Calculated properties

polar orthorhombic (Pca21) Hf0.5Zr0.5O2 with Mg on 6.25% of the cation sites and compensating vacancies on 3.12% of the O sites ((111) film at -2% biaxial strain, one quasi-random Hf15Zr15Mg2O62 cell, single domain, axis 1 the long one and 3 along the polarization as counted from fluorite) was studied in LDA (remark: not checked against measurements), where its elastic constant C44 equals 75 GPa, its elastic constant C55 equals 84 GPa and its elastic constant C66 equals 100 GPa.